First-principles data

Formula  Symmetry  Case  Functional  Remark  Result
monoclinic Ga₇GeAs₃S₄  Pm, #6  -  r2SCAN+rVV10  -  calculated band gap 1.00 eV
tetragonal AgAlGe₂As₄  I4̄, #82  -  r2SCAN meta-GGA  -  net moment 0.00 μB per atom
Mn3Fe  Pm-3n  -  r2SCAN meta-GGA  -  net moment 0.00 μB per atom
orthorhombic BaPbAl₄O₈  Ama2, #40  -  a fit to the RPA's screening (on r2SCAN's bands)  -  inverse range of the screening 1.31 Å⁻¹
monoclinic BaSr₂Ca₂Ge₂N₆  C2/m, #12  -  r2SCAN meta-GGA  -  net moment 0.00 μB per atom
orthorhombic MgFeF₄  Cmmm, #65  temperature: 300  HSE06 hybrid DFT  -  share of the heat-carrying phonons' scattering that is by four-phonon collisions at 300 K by the Boltzmann equation in HSE06 11.1 %; free path beyond which half of the heat is carried at 300 K by the Boltzmann equation in HSE06 11.9 nm
rhombohedral Au₃SbS₃  R3c, #161  temperature: 600, bands: hse06, carriers: electrons, doping: 19  phonons at Γ and the response to a field (r2SCAN+rVV10)  -  static permittivity, as AMSET was given it 14.3; polar phonon's effective energy 18 meV
orthorhombic NaAuO₂  Cmcm, #63  -  HSE06 hybrid DFT  -  calculated band gap 2.98 eV
rhombohedral InGaTe₂  R3m, #160  temperature: 600, bands: hse06, carriers: electrons, doping: 19  AMSET without the carriers' screening of phonons (r2SCAN's bands fitted to HSE06's, with spin-orbit coupling)  -  Seebeck coefficient with 10¹⁹ electrons per cm³ at 600 K by AMSET -321 μV/K; peak power factor with electrons at 600 K by AMSET 25.4 μW/(cm K²); peak power factor with electrons at 600 K by AMSET along the best axis 26.0 μW/(cm K²); ratio of the best axis's peak power factor with electrons at 600 K by AMSET to the worst axis's at that doping 1.1; peak figure of merit with electrons at 600 K for an assumed lattice 0.92
monoclinic Tl₂CoMnO₆  P2₁/c, #14  -  r2SCAN+U  -  electrons' distance to the next band at their edge 1.04 eV; holes' least distance to the next band, among the states near their edge 0.00 eV; hole mass in the lightest direction 0.83 mₑ; hole mass in the heaviest direction 11.2 mₑ; distance from the holes' edge to the other spin's 0.17 eV; holes' distance to the next band at their edge 0.14 eV
Ag2CdSiTe3S  Cm  -  strained cells' levels (r2SCAN, without spin-orbit coupling)  -  holes' deformation potential 2.2 eV
Zr4Nb4Ni  Cmc21  -  anisotropic Eliashberg theory in r2SCAN  -  superconducting temperature by anisotropic Eliashberg theory in r2SCAN, with any correction for spin-orbit coupling 9.0 K
TlYTe4  I4/mcm  (001) surface  r2SCAN+rVV10  may be polar  surface energy 0.44 J/m²
hexagonal Sn₃RuS₄  P6₃mc, #186  -  r2SCAN meta-GGA  -  calculated least direct gap 1.83 eV
hexagonal Zr₃Ta₂Ge₃  P6₃/mcm, #193  -  r2SCAN meta-GGA  -  net moment 0.00 μB per atom
monoclinic MgAl₂Zr₇N₁₁  Cm, #8  -  r2SCAN, from the optical spectrum  -  plasma energy of the free electrons 3.00 eV